Computed values

Compound, Space group, System, Theory, Remark, Result
BiSeBr, -, "Sb_{Se} center in a sheet, substituted fraction x = 1/12", DFT-HSE06, doubtful, electron affinity 5.96 eV
MoSTe, Pnma, "Sb substituting for S, 1 in 8", rVV10, -, substitution energy 2.35 eV
Ge6S3SeTe2, #1, "Bi_{Te} center (site 1 of 2), substituted fraction x = 1/4", OFR2, doubtful: it includes the strain energy of another functional's geometry, substitution energy 0.91 eV
SrPdSb, -, "film, in (11-20) orientation,, roughly 9 angstroms thick, using the ordered phase's crystallographic axes", DFT-r2SCAN, -, work function φ 3.89 eV
NbMnAs, #189, "(10-10) surface plane, 16.7 Å thin film", DFT-PBEsol, not the ground state; doubtful, magnetic moment per atom 0.43 μB/atom
Ti3C2O, #12, "(010) surface plane, 4.5 Å thin film", DFT-r2SCAN, -, mean NN distance 2.085 Å; slab thickness between the outermost nuclei 3.122 Å; minimum nearest-neighbour distance 2.049 Å
Sr2GaSbP, #11, "(100) surface plane, 7.0 Å thin film", DFT-PBEsol, -, work function φ 2.95 eV
ordered Hf0.25Zr0.75Zn2, #156, "V_{Zr}⁰ center (next to 1 Hf, 12 Zn and 3 Zr), 36-atom supercell", SCAN+rVV10, -, electronic density of states near the Fermi level (within about 0.4 eV) 0.811 states/eV per atom
Sr2ZnPAs, -, "film, in (100) orientation,, thickness t ≈ 14 Å (ordered-cell indices), Bi substitution at the outermost P sites", PBEsol+D3(BJ), -, calculated band gap 0.00 eV
BaMgAg2In, I-4m2, "(100) surface, 6.8 Å film", DFT-r2SCAN, -, E_surf 0.68 J/m²
SrMg4Ga2, #65, "(100) surface plane, 6.8 Å thin film", HISS, -, electronic density of states near the Fermi level (within about 0.2 eV) 0.626 states/eV per atom
LaY3As4, #65, "As_{i}⁰ center, 48-atom supercell", DFT-HSE06, -, electronic density of states near the Fermi level (within about 0.4 eV) 0.097 states/eV per atom
Rb2HgGeSe4, #82, "(100) surface plane, 3.9 Å thin film", mBEEF, -, electron affinity 3.86 eV
Hf2Zr3N4, #164, "(10-11) surface plane, 5.4 Å thin film", MACE-MPA-0 (machine-learned potential), -, E_surf 2.09 J/m²
Ru2IrNiAl4, #166, "Ir_{Al}⁰ center (8-fold site), 32-atom simulation cell, with respect to the elemental phases", BLYP, doubtful: it includes the strain energy of another functional's geometry, formation energy 2.81 eV
CoPtNi2, I-4m2, -, DFT-r2SCAN, -, cell parameter a 3.635 Å; lattice constant c 7.241 Å; density 12.89 g/cc; mean NN distance 2.565 Å; minimum nearest-neighbour distance 2.565 Å
MgAuBiTe3, #11, "Na_{Mg} center, substituted fraction x = 1/4", DFT-r2SCAN, -, electronic density of states near the Fermi level (within about 0.4 eV) 0.089 states/eV per atom
Nb2PdSi2, #127, "(100) surface plane, 15.9 Å thin film", DFT-r2SCAN, -, mean NN distance 2.469 Å; slab thickness between the outermost nuclei 14.67 Å; minimum nearest-neighbour distance 2.337 Å
Ba2H2Br3Cl, #6, -, WC, doubtful: it includes the strain energy of another functional's geometry, E_form -1.81 eV/atom
Mn2Sn3Pb, #42, -, MACE-MPA-0 (machine-learned potential), -, polycrystalline shear wave velocity 1.824 km s⁻¹; Debye temperature derived from elastic moduli 216.5 K
Hf5ZrC3N3, #38, "S_{N} center (next to 5 Hf and 1 Zr), 8.33% S doping", DFT-PBEsol, -, electronic density of states near the Fermi level (within about 0.4 eV) 0.225 states/eV per atom
Sn2GeSe6, #12, "atomically thin sheet, 2-layer stack", rev-vdW-DF2, -, electron affinity 5.77 eV
Ru3GaAl2, Cmmm, -, DFT-r2SCAN, -, electronic density of states near the Fermi level (within about 0.2 eV) 0.776 states/eV per atom
LiSb3O4Cl2, Amm2, "(110) surface, 5.6 Å film", DFT-HSE06, doubtful: the cell's symmetry or starting geometry may have kept it from a lower structure, mean NN distance 2.103 Å; slab thickness between the outermost nuclei 5.547 Å; minimum nearest-neighbour distance 1.963 Å
Ni3Sn2, R-3m, "(10-11) surface, 8.8 Å film", DFT (LDA), -, calculated band gap 0.00 eV
Mg2NbRh4In, #123, "V_{Rh}⁰ center, 32-atom supercell", HSEsol, -, electronic density of states near the Fermi level (within about 0.4 eV) 0.290 states/eV per atom
Sr3In3SnGe2H3, #146, -, AM05, -, calculated band gap 0.48 eV
Al2Ga3NP4, #5, -, DFT-PBEsol, -, average volume per atom 17.9 Å³ per atom
Ba2ZnSn, #11, "(010) surface plane, 9.6 Å thin film", DFT-r2SCAN, -, mean NN distance 3.091 Å; slab thickness between the outermost nuclei 7.463 Å; minimum nearest-neighbour distance 2.791 Å
LuCuAs2, #129, "(100) surface plane, 9.5 Å thin film", DFT-HSE06, -, electronic density of states near the Fermi level (within about 0.2 eV) 0.265 states/eV per atom
Nb4Co3IrPb4, P-43m, -, DFT-PBEsol, -, calculated band gap 0.75 eV
ordered PbZr0.5Ti0.5O3, #8, "V_{Pb}⁰ center (5-fold site), 40-atom simulation cell, with respect to the elemental phases", AM05, doubtful: it includes the strain energy of another functional's geometry, formation energy 4.07 eV